A surface O atom (bonded to 2 Ti, and to Al of the adsorbate; 0.1 Å above the adsorbate-free surface's top heavy atom; one of 2 alike) beside the adsorbed product of the step AlMe2* → AlMe* + Me* (earlier: AlMe3 monomer dissociates at its bond to Me) on clean (101) face of TiO2 in the anatase structure (adsorbed at a surface density of 0.86 × 10¹⁴ per cm²) was studied in r2SCAN+rVV10 (remark: the product may have lower forms), where its minimum O–Ti bond length equals 1.96 Å, its longest O–Ti bond equals 2.00 Å and its distance from surface O to the bonded Al atom of the adsorbate equals 1.78 Å. The band of the symmetric C-H stretch of CH3 bonded to Si (3 modes per cell) at the reacting site after the step SiMe3(NMe2) → SiMe3* + NMe2* on (2×2)-O/Ru(0001), 0.25 ML in hcp hollow sites (simulation cell of 1.0 nm²) was studied in PBEsol (remark: such values missed their lab check in r2SCAN+rVV10; the product may have lower forms), where its intensity-weighted average harmonic wavenumber equals 2944 cm-1. Within r2SCAN, Co_Si substitutional defect at the coincidence-site interface of tetragonal-phase WSi2(110) and Ti-terminated TiN(111) (0.71 nm² of interface per solute atom, surface cell ratio 4:9, relative rotation 0.2°, residual TiN strain 1.2% / 0.4%) (remark: not checked against measurements; an idealized interface, with no sites tried inside the TiN; may not be fully relaxed; the conductor would break within itself first) is found to have a free-surface segregation energy from a substitutional site in bulk WSi2 (negative if bound), solute on the WSi2 fracture surface of -1.43 eV. Within r2SCAN+rVV10, the band of the Ir-C stretch of CH3 bonded to Ir (one mode per cell) at the reacting site before the step Me* + H* → CH4 (earlier: CH4 dissociates at a bond to H) on bare (111)-oriented Ir (simulation cell of 1.0 nm²) (remark: such values missed their lab check in r2SCAN+rVV10) is found to have a harmonic frequency of 512 cm-1 and a harmonic wavenumber ν̃ of the deuterated analogue (D instead of H) of 474 cm-1. An O atom (bonded to 2 In and 1 Ga; 3.34 Å from the defect) at interstitial H (charge +1; as a hydroxyl; nearest metals In at 2.7 Å, In at 2.7 Å, In at 2.8 Å, Ga at 3.0 Å and Ga at 3.4 Å) in amorphous In-Ga-O with In:Ga = 1:1 was studied in HSE06 on r2SCAN geometries (remark: such values missed their lab check; a learned potential made the glass; the sign means little, as η is near 1), where its oxygen-17 quadrupolar coupling C_Q equals 4.83 MHz. B on Si's site next to C on Si's site in 3C-SiC [F-43m] (in its lowest form at each charge) was studied in HSE06 (remark: the pair may not be bound; not checked against measurements), where its lowest principal value of the elastic dipole tensor for q = -1, EF = E_VBM (positive = expansive) equals -23.5 eV, its intermediate principal value of the elastic dipole tensor (positive = expansive) for charge state -1, Fermi level at the VBM equals -23.3 eV and its largest elastic dipole eigenvalue at charge -1, Fermi energy at the valence-band maximum (positive if the lattice expands) equals -23.0 eV. Re ad-cluster of 5 atoms on Mo(110) (most stable three-dimensional or standing geometry) was studied in r2SCAN+rVV10, where its shortest Re-Re bond length in the cluster equals 2.46 Å, its shortest interatomic distance to Mo in the surface equals 2.50 Å, its Q_Bader of the cluster equals -1.07 e, its sum of the Hirshfeld spin moments of the cluster atoms equals 0.0 μB and its adhesion energy of the cluster to the support, without cluster relaxation energy (positive = attractive) equals 17.71 eV. Within r2SCAN, an In atom (bonded to 7 O at 2.14 to 2.43 Å) in amorphous In-Ga oxide (In:Ga = 1:2) (defect-free, quenched sample 3) (remark: such values missed their lab check, which had only other elements; a learned potential made the glass; the sign means little, as η is near 1) is found to have a C_Q(¹¹⁵In) of 108 MHz and a quadrupole asymmetry parameter η of 0.96. Within PBEsol on r2SCAN geometries, a vanadium atom occupying a Si lattice site in dinickel silicide (Ni2Si) [Pnma] (rich limits from the elemental reference phases or the onset of spontaneous vacancy formation, neglecting secondary compound phases) (remark: not checked against measurements) is found to have a dissolution energy of V from bulk V (Ni-rich) of -0.18 eV and a dissolution energy of V from bulk V (Si-rich) of 1.69 eV. A F atom occupying an O lattice site paired with a S atom occupying an O lattice site in monoclinic hafnium oxide (lowest-energy configuration for each charge state) was studied in r2SCAN (remark: not checked against measurements), where its lowest principal value of the elastic dipole tensor for q = -1, EF = E_VBM (positive = expansive) equals 7.9 eV, its intermediate principal value of the elastic dipole tensor (positive = expansive) for charge state -1, Fermi level at the VBM equals 17.5 eV and its largest elastic dipole eigenvalue at charge -1, Fermi energy at the valence-band maximum (positive if the lattice expands) equals 23.7 eV. Al on Si's site next to Y on Hf's site in HfSiO4 [I41/amd] (charge -1, spin 1/2, about Cs symmetry, nucleus: Hf with 8 O at 2.11 to 2.27 Å, 4.27 Å from the atom with the most spin) was studied in DD-PBE0 on HSE06 geometries, where its integrated spin magnetization in the atom's Voronoi volume equals 0.000 electrons. Within HISS, self-trapped holes (a peroxide at charge +2) in amorphous Ga-Zn oxide (Ga:Zn = 1:5) (on atoms within a few Å of an O site at the valence band maximum (originally O–Ga 1.89 Å, O–Zn 2.02 Å, O–Zn 2.08 Å, O–Zn 2.16 Å), in the n-type limit (EF = CBM), versus the perfect film) (remark: a learned potential made the glass; not checked against measurements, and a related check on crystals missed; one site in one model) is found to have an E_f (q = +2) of 3.66 eV.